First-principles data

At the RPBE//rev-vdW-DF2 level, NH3 adsorbed on Ir(111) precovered with 1.9 (MeCp) per nm² (1.61 nm² cell) (remark: the same calculation in rev-vdW-DF2 missed its lab check on clean surfaces; the clean surface's cell may differ in width) shows a change in adsorption energy relative to the clean surface (positive = weaker binding) of 0.55 eV.

At the r²SCAN level, O on N's site in Si2N2O (space group Cmc21) (charge -1) (remark: such values missed their lab check) shows a N 1s BE(defective) − BE(pristine), initial state only, single atom, higher-valued of 2 kinds of site at 3.1 Å from the defect centre of -0.50 eV, an initial-state ΔBE(N 1s) vs. defect-free crystal (single atom at r = 3.3 Å from defect center) of -0.41 eV, an initial-state ΔBE(O 1s) vs. defect-free crystal (single atom at r = 3.4 Å from defect center) of -0.78 eV and an initial-state ΔBE(N 1s) vs. defect-free crystal (single atom at r = 3.4 Å from defect center) of -0.92 eV.

At the r2SCAN+rVV10 level, HfCl4 adsorbed on amorphous Si3N4 with 4.3 NH2 and 4.3 NH per nm² (1.16 nm² cell) (remark: one patch of a glass that a learned potential made; the slab has a lower form) shows a nearest-neighbour distance from the molecule's Hf to surface N of 2.32 Å, a nearest-neighbour distance from the molecule's Cl to surface H of 2.37 Å, a maximum Hf-Cl bond elongation upon adsorption of 7 % and a Q_Bader(adsorbate) of -0.20 e.

At the r2SCAN with semicore states level, an O atom (bonded to 2 In and 1 Ga at 1.84 to 2.17 Å) in amorphous mixed oxide of indium, gallium and zinc in the atomic proportions 4:1:1 (defect-free, quenched sample 2) (remark: such values missed their lab check; a learned potential made the glass) shows a ¹⁷O quadrupole coupling C_Q (eQV_zz/h) of -3.92 MHz.

According to PBE0-D3(BJ)//ωB97X-D3(BJ), the gas-phase dissociative ionization e⁻ + 4-ClC6H4NH2 → C6H5ClN (SMILES [NH]c1ccc(Cl)cc1) + H⁺ + 2 e⁻ (parent molecule: 4-chloroaniline) has a minimum energy thermochemically required for the reaction at 0 K of 17.39 eV.

At the transition-state theory on optB88-vdW//r2SCAN+rVV10 level, the reaction O-H* + MoCl5 → O-MoCl4* + HCl at a full inhibitor layer of dichlorodimethylsilane (bound by SiMe2Cl2 + H* → SiC2H6Cl* + HCl; 2.8 per nm²) on amorphous SiO2 surface bearing 4.1 OH groups per nm² (1.45 nm² cell, gas at 10 Pa) (remark: not checked against measurements; one patch of a glass that a learned potential made; the slab has a lower form; with estimated vibrations) shows an Arrhenius activation energy of the reaction from the adsorbed state at 400 °C of 1.20 eV, a log10 of the rate constant from the adsorbed state in s⁻¹ at 400 °C of 1.8, a log10 of the reverse rate constant in s⁻¹ at 400 °C of 7.0 and a log10 of the probability of reaction per gas-surface collision at 400 °C of -10.7.

According to r2SCAN+rVV10, P21/c HfO2 with 3.12% of the cations replaced by Ca, charge-balanced by O vacancies at 1.56% site concentration (clamped to the polar phase's (111) plane at +1% biaxial strain, in its own lowest orientation, one quasi-random Hf31CaO63 cell) (remark: not checked against measurements) has an energy referenced to the polar Pca21 film of 29.2 meV per formula unit.

According to r2SCAN with spin–orbit coupling, BaCu2Sb2 (space group P4/nmm) (r2SCAN structure) has a ρ₀λ product along a (constant mean free path approximation) of 15.4 ×10⁻¹⁶ Ω m², a product of bulk resistivity and electron mean free path for current along c, with constant mean free path of 72.0 ×10⁻¹⁶ Ω m² and a constant-mean-free-path ρλ (harmonic mean over the three principal axes) of 20.8 ×10⁻¹⁶ Ω m².

According to B2GP-PLYP-D3(BJ)//ωB97X-D3(BJ), the gas-phase dissociative ionization e⁻ + Et2S → CH3CH2S⁺ (rearranged) + C2H5 + 2 e⁻ (parent molecule: diethyl sulfide) (remark: not checked against measurements) has a minimum energy thermochemically required for the reaction at 0 K of 10.12 eV.

According to r²SCAN, a Ga atom (bonded to 4 O at 1.82 to 1.88 Å) (the higher in coupling of 2 such) in amorphous In-Ga-Zn oxide (In:Ga:Zn = 2:2:1) (defect-free, quenched sample 8) (remark: such values missed their lab check; a learned potential made the glass) has a C_Q(⁷¹Ga) of 18.3 MHz and a quadrupolar asymmetry of 0.52.

According to optB88-vdW//rev-vdW-DF2, decomposition of surface-bound RuH(PF3)2 to RuH(PF3)* and PF3* on Ru/Si-terminated CsCl-type RuSi (110) (remark: the same calculation in rev-vdW-DF2 missed its lab check) has an Ea from the adsorbed reactant of 0.97 eV.

According to r2SCAN+rVV10, P21/c ZrO2 with 3.12% of the cations replaced by Ba, charge-balanced by O vacancies at 1.56% site concentration (clamped to the polar phase's (001) plane at +2% biaxial strain, in its own lowest orientation, one quasi-random Zr31BaO63 cell) has a unit-cell volume per cation site of 35.51 Å3 and an average in-plane stress (positive = tensile, negative = compressive) of -0.5 GPa.